First-principles data

Ti substituting for Al at the (101)[010] symmetric tilt grain boundary in θ-CuAl2, 1.08 solute atoms/nm²
functional: r2SCAN
remark: not checked against measurements; a lower structure of the clean boundary exists
most-stable-site segregation energy, bulk CuAl2 same-site reference, negative when bound: -0.12 eV